Simulation summary

SCAN predicts that ordered MgS0.5Te0.5 (space group P3m1) ((11-20) biaxial strain, ε = -1%) has a calculated E_g^dir of 2.063 eV.
GGA-PBEsol gives Fe7Co (space group Immm) (+1% biaxial strain in the (001) plane) a maximum distance from Fe to its first-shell neighbors of 2.444 angstrom and a (001) out-of-plane strain of -0.767 %.
GGA-PBEsol predicts that WTa2 (space group Fmmm) has a lowest optical-branch frequency at the BZ center (negative for an imaginary mode) of 102.5 1/cm.
BLYP gives Ti4CN3 (space group Pm-3m) (at 5 gigapascals) a calculated band gap E_g of 0.0 eV.
GGA-PBEsol predicts that W2RuAl5 (space group P4/mmm) has a lattice parameter a of 3.795 angstrom, a length of lattice vector c of 8.173 angstrom, a mass density of 8.515 g/cm^3, a nearest-neighbor distance averaged over all atoms of 2.684 angstrom, a minimum first-shell distance around Al of 2.684 angstrom and a maximum distance from Al to its first-shell neighbors of 2.829 angstrom.
PBE+U predicts that K3V8O17 (space group Cm) has a net spin moment of 0.3 μB/atom.
PBE+D3(BJ) predicts that VSn3S8 (space group P2/m) (uniaxial strain ε = +1.5% along [100]) has a N(E) within ~0.4 eV of E_F of 0.331 states/eV per atom, a spin polarization around the Fermi energy of 47.53 %, a largest local spin magnetic moment μ_spin of 0.782 μ_B, a strain energy of 1.701 meV per atom and a uniaxial tensile stress (negative in compression) of 1.715 GPa.
optB88-vdW predicts that Cs2Pb2Cl3Br3 (space group Pmm2) (remark: doubtful: the result may have an error that comes from the set-up or the analysis) has a conduction-band effective mass of 0.24 m_0.